Task: estimate the harmonic transition-state theory on rev-vdW-DF2 result for the reaction HCOOH* + O* → HCOO* + OH* on Mo(110) precovered with 6.2 O per nm² (1.12 nm² cell) (remark: this method missed its lab check on clean surfaces' barriers; the layer rearranges into a higher form than its reference, and a lower one may exist).
Answer: base-10 logarithm of the per-site forward rate constant in s⁻¹ at 200 °C and unit coverages 12.4, base-10 logarithm of the per-site forward rate constant in s⁻¹ at 300 °C and unit coverages 12.5, base-10 logarithm of the per-site forward rate constant in s⁻¹ at 400 °C and unit coverages 12.6 and base-10 logarithm of the per-site reverse rate constant in s⁻¹ at 300 °C and unit coverages 8.8

Task: estimate the harmonic transition-state theory on RPBE//rev-vdW-DF2 result for the reaction CHNH2* → NH2* + CH* on Si-terminated MnP-type RhSi(011) (axes b < a < c).
Answer: log10 of the forward rate constant in s⁻¹ at 200 °C 2.4, log10 of the forward rate constant in s⁻¹ at 300 °C 4.2, log10 of the forward rate constant in s⁻¹ at 400 °C 5.4 and base-10 logarithm of the per-site reverse rate constant in s⁻¹ at 300 °C and unit coverages 2.5

Q: What does harmonic transition-state theory on r2SCAN+rVV10//rev-vdW-DF2 give for SiCl2OCH(CH3)2* → CH3CH(CH3)O* + SiCl2* on the Si-terminated C49-TiSi2(021) surface (a < c < b) (remark: the same calculation in rev-vdW-DF2 missed its lab check on barriers)?
A: The log10 of the forward rate constant in s⁻¹ at 200 °C is 6.3, the log10 of the forward rate constant in s⁻¹ at 300 °C is 7.6, the log10 of the forward rate constant in s⁻¹ at 400 °C is 8.5 and the base-10 logarithm of the per-site reverse rate constant in s⁻¹ at 300 °C and unit coverages is 3.0.

Q: What does harmonic transition-state theory on r2SCAN+rVV10//rev-vdW-DF2 give for CH3* → CH2* + H* on the Si-terminated CoSi2(111) surface (remark: the same calculation in rev-vdW-DF2 missed its lab check on barriers)?
A: The log10 of the forward rate constant in s⁻¹ at 200 °C is 6.6, the log10 of the forward rate constant in s⁻¹ at 300 °C is 7.6, the log10 of the forward rate constant in s⁻¹ at 400 °C is 8.4 and the base-10 logarithm of the per-site reverse rate constant in s⁻¹ at 300 °C and unit coverages is 9.3.